{"compound": "Sc-doped, O-deficient tetragonal ZrO2 (P42/nmc) with Sc on 12.5% of cation sites and compensating vacancies on 3.12% of O sites", "system": "epitaxially strained to the (001) plane of the polar phase at 0% biaxial strain, in its own lowest-energy orientation, single Zr28Sc4O62 SQS", "method": "r2SCAN+rVV10", "remark": "this method missed its lab check", "total energy relative to the ferroelectric orthorhombic (Pca2_1) film [meV per formula unit]": -6.9}